4H-Ag, +1% biaxial strain in the (0001) plane; HSE; calculated band gap 0.00 eV [lab value: unstrained Ag (phase not stated): band gap = 0 eV (a metal, no gap)]
NaIn₃P₂Te₂ (P-4m2); LDA; volume 30.2 Å³ per atom